r2SCAN+rVV10 predicts that a HfS₂/SnSe heterobilayer (remark: unreliable, as it has next to no gap) has an interlayer binding energy per unit area of 18.34 meV/Å², a d_int of 3.256 Å and an interface dipole barrier of 0.527 eV.
r²SCAN gives a MoNi₄ contact to SiGe (110) an interfacial energy γ of -0.78 J m-2.
r2SCAN+rVV10 gives a Sr₂B₂O₅ (001) [P2₁/c]/AlP (110) [F4̄3m] junction a work per unit area to separate the interface into two free surfaces of 1.66 J m-2, a closest atomic contact across the interface of 1.87 Å and a potential step due to the interface dipole of -3.90 eV.
r2SCAN+rVV10 gives an In (101) [I4/mmm]/ZrSiO₄ (100) [I4₁/amd] junction a closest atomic contact across the interface of 2.37 Å and a potential step due to the interface dipole of -0.22 eV.
r2SCAN+rVV10 with HSE06 band edges predicts that 1L Bi₂Se₃/Td-MoTe₂ (remark: this method failed a lab check: a barrier's change between two contacts, against spectra) has a hole Schottky barrier of 1.349 eV.
r2SCAN with HSE06 band edges gives a-Al₂O₃ with a crystalline V overlayer, with 2 interfacial O atoms per nm² (remark: a learned potential made the glass; doubtful) a hole Schottky barrier of 4.573 eV.
r2SCAN+rVV10 gives I4/mcm CuAl2(110) on P63/mmc LaSeF(0001) (remark: this method failed a lab check: work of separation) a work per unit area to separate the interface into two free surfaces of 0.83 J m-2.
HSE06 + spin-orbit coupling gives an InₓAl₁₋ₓAs (x = 0.125)/InₓAl₁₋ₓP (x = 0.875) heterostructure, (001) orientation, at the in-plane lattice constant of GaAs₀.₆₈₇₅Sb₀.₃₁₂₅ a conduction band offset of In₀.₈₇₅Al₀.₁₂₅P with respect to In₀.₁₂₅Al₀.₈₇₅As of -0.241 eV, a valence band offset of In₀.₁₂₅Al₀.₈₇₅As with respect to In₀.₈₇₅Al₀.₁₂₅P of 0.089 eV, a calculated Eg(In₀.₁₂₅Al₀.₈₇₅As) of 1.831 eV and a calculated Eg(In₀.₈₇₅Al₀.₁₂₅P) of 1.679 eV.
r2SCAN+rVV10 with HSE06 band edges predicts that the ScSi (010) [Cmcm]/CdTe (110) [F4̄3m] interface (remark: this method failed a lab check: a barrier's change between two metals on one substrate) has an electron Schottky barrier of 0.61 eV and a hole Schottky barrier of 0.68 eV.
r2SCAN+rVV10 with HSE06 band edges predicts that monolayer GaSe on Ta2Se (remark: this method failed a lab check: a barrier's change between two contacts, against spectra) has an electron Schottky barrier of 0.519 eV and a hole Schottky barrier of 2.469 eV.
HSE06 + spin-orbit coupling predicts that a GaAs/AlAs₁₋ₓPₓ (x = 0.25) heterostructure, (001) orientation, at the in-plane lattice constant of GaAs has a conduction band offset of AlAs₀.₇₅P₀.₂₅ with respect to GaAs of -0.032 eV, a valence band offset of GaAs with respect to AlAs₀.₇₅P₀.₂₅ of 0.668 eV, a calculated Eg(GaAs) of 1.304 eV and a calculated Eg(AlAs₀.₇₅P₀.₂₅) of 1.941 eV.
r2SCAN+rVV10 gives an YP (100) [Fm3̄m]/W₂C (101) [Pbcn] junction a work per unit area to separate the interface into two free surfaces of 2.41 J m-2, a closest atomic contact across the interface of 2.34 Å and a contact potential of -0.34 eV.
r2SCAN+rVV10 gives I-43d Sc4C3(110) on P4/nmm LaOF(100) a work per unit area to separate the interface into two free surfaces of 1.80 J m-2, a closest atomic contact across the interface of 1.97 Å and a potential step due to the interface dipole of 0.40 eV.
r2SCAN+rVV10 gives Ir(111) on LaInO3(001) (orthorhombic perovskite structure) (remark: this method failed a lab check: a work of adhesion's change between two substrates) a reversible work per unit area to separate the interface into two free surfaces of 1.99 J m-2, a W_adh (upper limit 2 × metal surface energy) of 1.99 J m-2 and an equilibrium wetting angle θeq of 108 °.
r2SCAN+rVV10 predicts that a NiB (010) [Cmcm]/HoS (100) [Fm3̄m] junction has a work per unit area to separate the interface into two free surfaces of 1.92 J m-2, a closest atomic contact across the interface of 2.54 Å and a contact potential of 2.84 eV.
r2SCAN with HSE06 band edges gives an YIr₂ contact to CdS (0001) (remark: this method failed its lab check) an electron Schottky barrier of -0.72 eV and a hole Schottky barrier of 2.88 eV.